First-principles data

| Crystal | Space group | System | Functional | Remark | Result |
|---|---|---|---|---|---|
| amorphous InGaZnO4 of low density (4.75 g/cm³) | - | In atom (bonded to 6 O at 2.02 to 2.57 Å), defect-free, quenched sample 3 | HSE06 on r2SCAN geometries | such values missed their lab check, which had only other elements; a learned potential made the glass | ¹¹⁵In quadrupole coupling C_Q (eQV_zz/h) -239 MHz |
| reaction Ru(cyclo[C(CHCH3)CHCHCHCH])(EtCp)* → Ru(EtCp)* + cyclo[C(CHCH3)CHCHCHCH]* on Ru(0001) | - | - | r2SCAN+rVV10//rev-vdW-DF2 | the same calculation in rev-vdW-DF2 missed its lab check | barrier height from the adsorbed reactant to the transition state 0.13 eV |
| the reaction SiBr3N(CH3)2* → N(CH3)2* + SiBr3* on Si-terminated C54-TiSi2(111) | - | - | harmonic transition-state theory on RPBE//rev-vdW-DF2 | a lower path, on which other bonds change too, may exist; only an estimate, as no saddle converged; further bonds break past the saddle; the reactant is unbound in this method, so this means little | log10 kf(200 °C) in s⁻¹ -1.3; log10 kf(300 °C) in s⁻¹ 1.1; log10 kf(400 °C) in s⁻¹ 2.8 |
| isolated slab with 6 metal-atom layers built from bulk P42/nmc HfO₂ in the (001) orientation | - | hkl in the 3.6 × 3.6 × 5.2 Å cell setting, 2 H₂O/25 Å² adsorbed on each face | one-shot HSE06 on r2SCAN+rVV10 orbitals and geometries | not checked against measurements | total energy of the corresponding bulk phase relative to the bulk m-phase (P21/c) 155.5 meV per cation |
| pristine (010) facet of Pnma NiSi (smallest lattice constant b) | - | surface Si atom (bonded to 4 Ni and Si, and to Al of the adsorbate; 0.2 Å above the adsorbate-free surface's top heavy atom) beside reacted AlMe2(OiPr) (split into C4H10AlO (on Ni and Si) and CH3 (on Si)), adsorbate coverage of 0.44 per nm² | r2SCAN+rVV10 | the thin slab distorts; the surface is metastable, as it has a lower form; other products may be lower | shortest Si–Ni bond 2.27 Å; longest Si–Ni bond length 2.45 Å; length of the Si–Si bond 2.53 Å; substrate–adsorbate bond distance d(Si–Al) 2.51 Å |
| Al-terminated θ-CuAl2(110) / 6 atomic planes of rock-salt TiN(001) / Al-terminated θ-CuAl2(110) junction | - | bottom-up layer order, 5:12:5 surface meshes in the common cell, largest strain 2.8%, in-plane misorientation of close-packed rows 16° between layers 1 and 2 and 16° between layers 2 and 3 | DFT-r2SCAN | this method missed its lab check; an idealized interface; a lower structure may exist | work of adhesion between the TiN and the upper CuAl₂ 1.17 J/m^2 |
| interstitial O in amorphous Ga-Zn oxide (Ga:Zn = 1:5) | - | at a site where it rests at charge 0 as a peroxide ion, with O bonded to Zn at 1.93 Å, Zn at 2.08 Å, and O bonded to Zn at 1.94 Å, Zn at 1.98 Å | DFT-HSE06 | a learned potential made the glass; not checked against measurements, and a related check on crystals missed; one site in one model; includes a lasting rearrangement of the glass | (0/-2) charge transition level above the VBM 1.32 eV |
| MoCl₄* → MoCl₃* + Cl* on the Si-terminated Mo₃Si(110) surface | - | - | harmonic transition-state theory on rev-vdW-DF2 | this method missed its lab check on barriers; it probably has a faster way to split | log10 kf(200 °C) in s⁻¹ 11.7; log10 kf(300 °C) in s⁻¹ 11.9; log10 kf(400 °C) in s⁻¹ 12.1; log10(k_rev/s⁻¹) at 300 °C, per site at unit coverages 7.2; reactive sticking coefficient at 300 °C (log10) 0.0 |
| InSe(1L)/Ga₂Te₃(1L) stack (polar Ga₂Te₃, α-In₂Se₃ prototype) | - | 1×1/1×1 stacking, polar layer strained to match, polarization pointing toward InSe on its tetrahedral side | HSE06-D3(BJ) on r2SCAN+rVV10 geometries | not checked against measurements | change in electrostatic potential from the vacuum below to the vacuum above 0.898 V |
| SiF₄(ads) on CoSi₂(111) with Si termination | - | - | rev-vdW-DF2 | this method missed its lab check | adsorption energy, with more negative values meaning stronger binding -0.20 eV; formation energy w.r.t. HF(g) + SiH₄(g) + H₂(g) -5.35 eV |
| GeH₃ + NCO dissociation channel of the isolated GeH₃(NCO) molecule | - | - | ωB97M-V//ωB97X-D3(BJ) | not checked against measurements | bond dissociation energy D_0 4.13 eV |
| biaxially strained (−1.5%) clean Si(001)-(2×1) | - | reaction Sn (adatom) + Si (top layer) → Sn (top layer) + Si (adatom) (an adatom's exchange into the top layer), lateral cell area of 2.29 nm² | HSE06-D3(BJ)//r2SCAN+rVV10 | not checked against measurements; a bare dimer is flat rather than buckled in some state | reaction energy 0.27 eV |
| Hf in place of one Si atom in the top plane of the Si-terminated MnP-type RhSi(011) surface | - | axes b < a < c | rev-vdW-DF2 | this method missed its lab check on pure metals; reference state: a whole plane shifted sideways, so it may depend on the slab's size | ΔE_seg (this site minus the equivalent site at 4.2 Å depth) -0.67 eV |
| NCO⁺ + SiH₃ + 2e⁻ fragmentation channel of gas-phase SiH₃(NCO) under electron impact | - | - | PBE0-D3(BJ)//ωB97X-D3(BJ) | not checked against measurements | thermodynamic threshold energy at 0 K 16.57 eV |
| F-covered Mo(110) (3.6 F atoms per nm² on the terrace) | - | etch step *MoF3 + *F → MoF4(g) (the Mo is an adatom, and takes F from the terrace), A = 1.12 nm² per surface cell | r2SCAN+rVV10 | not checked against measurements; the open-shell product is less sure | Ea,overall (largest rise from any state to a later one, incl. desorption) 4.39 eV |
| cubic aluminum | Fm-3m | Ru_Al at the (111) intrinsic stacking fault | r2SCAN (VASP) | - | Bader charge on Ru at the site closest to the fault plane -3.2 e; d_min(Ru–Al) at the site closest to the fault plane 2.725 Å; distance of the Ru atom from its nominal position when occupying the site nearest the fault plane 0.02 Å; net atomic charge of Ru from Bader analysis, far from the fault -3.3 e; shortest Ru–Al bond length far from the fault 2.745 Å; Ru off-site displacement (far from the fault plane) 0.00 Å |